{"compound": "hydroxylated monoclinic HfO2(-111), with 2.3 terminal OH and 2.3 bridging OH per nm²", "system": "Cl atom (in Cl3HMoO; bonded to Mo) of the adsorbed product of the step O-MoCl4* + H2O → O-MoCl3(OH)* + HCl (earlier: MoCl5 binds at O-H and loses Cl as HCl), coverage 0.76 per nm²", "method": "r2SCAN on r2SCAN+rVV10 geometries", "remark": "the product may have lower forms", "ground-state q_Bader(Cl) [e]": -0.53, "Bader charge of Cl with the core hole (hole charge included) [e]": 0.10, "change in adsorbate Bader electron population from the ground state to the core-hole state (overestimates electron transfer)": 0.31}